DFT results

Calculations on ordered W0.5Mo0.5 (Cm, monoclinic) with r²SCAN yield a mean Bader effective charge QB of W of -0.08 e and a mean Bader effective charge QB of Mo of 0.08 e.
With r²SCAN, we obtain for AuGeSe (Pca21, orthorhombic) a mean Bader effective charge QB of Au of -0.27 e, a mean Bader effective charge QB of Ge of 0.69 e and a mean Bader effective charge QB of Se of -0.42 e.
With r²SCAN+rVV10, we obtain for Sr2AuGaP (P21/m, monoclinic) a mean Bader effective charge QB of Sr of 1.40 e, a mean Bader effective charge QB of Au of -1.33 e, a mean Bader effective charge QB of Ga of 0.26 e and a mean Bader effective charge QB of P of -1.73 e.
Calculations on NaClO3 (P213) with r²SCAN yield a mean Bader effective charge QB of Na of 0.90 e, a mean Bader effective charge QB of Cl of 2.18 e and a mean Bader effective charge QB of O of -1.03 e.
With r²SCAN, we obtain for Ba2AgSn7 (P-4m2, tetragonal) a mean Bader effective charge QB of Ba of 1.32 e, a mean Bader effective charge QB of Ag of -0.42 e and a mean Bader effective charge QB of Sn of -0.32 e.
With r²SCAN, we obtain for Ba4LaSn3O12 (Im-3m) a mean Bader effective charge QB of Ba of 1.60 e, a mean Bader effective charge QB of La of 2.09 e, a mean Bader effective charge QB of Sn of 2.54 e and a mean Bader effective charge QB of O of -1.34 e.
With r²SCAN, we obtain for CaNiAs2 (I-4m2) a mean Bader effective charge QB of Ca of 1.41 e, a mean Bader effective charge QB of Ni of -0.12 e and a mean Bader effective charge QB of As of -0.64 e.
With r²SCAN+rVV10, we obtain for LiAgPbI4 (Imma, orthorhombic) a mean Bader effective charge QB of Li of 0.91 e, a mean Bader effective charge QB of Ag of 0.37 e, a mean Bader effective charge QB of Pb of 1.00 e and a mean Bader effective charge QB of I of -0.57 e.
Calculations on Ag3AsS4 (silver thioarsenate) (P-43n, cubic) with r²SCAN yield a mean Bader effective charge QB of Ag of 0.47 e, a mean Bader effective charge QB of As of 1.16 e and a mean Bader effective charge QB of S of -0.64 e.
With r²SCAN, we obtain for Sr2CuNSe (P4/mmm, tetragonal) a mean Bader effective charge QB of Sr of 1.46 e, a mean Bader effective charge QB of Cu of 0.23 e, a mean Bader effective charge QB of N of -1.68 e and a mean Bader effective charge QB of Se of -1.47 e.
With r²SCAN, we obtain for WCrIr6 (P4/mmm, tetragonal) a mean Bader effective charge QB of W of 1.36 e, a mean Bader effective charge QB of Cr of 1.15 e and a mean Bader effective charge QB of Ir of -0.42 e.
With r²SCAN+U, we obtain for Ba2NiTaO6 (Fm-3m, cubic) a mean Bader effective charge QB of Ba of 1.59 e, a mean Bader effective charge QB of Ni of 1.45 e, a mean Bader effective charge QB of Ta of 2.90 e and a mean Bader effective charge QB of O of -1.26 e.
Calculations on TiAu8Zn2 (C2/m) with r²SCAN yield a mean Bader effective charge QB of Ti of 1.60 e, a mean Bader effective charge QB of Au of -0.37 e and a mean Bader effective charge QB of Zn of 0.66 e.
Calculations on CaCuScS3 (P21/m) with r²SCAN yield a mean Bader effective charge QB of Ca of 1.54 e, a mean Bader effective charge QB of Cu of 0.39 e, a mean Bader effective charge QB of Sc of 1.86 e and a mean Bader effective charge QB of S of -1.26 e.
Calculations on ScMg3Ag (C2/m) with r²SCAN yield a mean Bader effective charge QB of Sc of 0.42 e, a mean Bader effective charge QB of Mg of 0.64 e and a mean Bader effective charge QB of Ag of -2.34 e.
Calculations on ThICl3 (C2/m) with r²SCAN+rVV10 yield a mean Bader effective charge QB of Th of 2.52 e, a mean Bader effective charge QB of I of -0.58 e and a mean Bader effective charge QB of Cl of -0.65 e.